DFT results

vdW-DF2 predicts that O3 on the clean Ta-terminated (0001) surface of θ-TaN (coverage 1.12 per nm², reacted: split into 3 × O (on Ta), 2 O-O bonds opened) (remark: the surface is metastable, as it has a lower form) has a shortest adsorbate–surface O–Ta distance of 2.04 angstrom.
rev-vdW-DF2 gives methyl alcohol adsorbed on an uncovered tantalum (110) surface (non-dissociative adsorption, θ = 0.81 nm⁻²) (remark: at best metastable, as a reacted form is lower in r2SCAN+rVV10) a shortest adsorbate–surface O–Ta distance of 2.40 angstrom.
RPBE gives oxygen atom adsorbed on the clean (100) facet of TaC (areal density of adsorbates: 0.78 nm⁻²) (remark: a bond of the surface opens) a shortest adsorbate–surface O–Ta distance of 1.75 angstrom.